Br6CsTiTl2 in C2/m | r2SCAN+U+rVV10 | formation energy -1.34 eV per atom
Cr3Hf2Si4 in P21/c | r²SCAN | formation energy -0.52 eV per atom
C3Fe3Sc2V4 in C2/c | r²SCAN | formation energy -0.44 eV per atom
CoY5 in C2/m | r²SCAN | formation energy 0.01 eV per atom
C13H14N2O4 in P-1 | r2SCAN+rVV10 | formation energy -0.25 eV per atom
Cu6MoO8 in Pm-3 | r2SCAN+U | formation energy -1.01 eV per atom
La2LiPuS5 in Cmc21 | r²SCAN | formation energy -2.22 eV per atom
NpRb3S6Sc2 in C2/m | r2SCAN+rVV10 | formation energy -1.98 eV per atom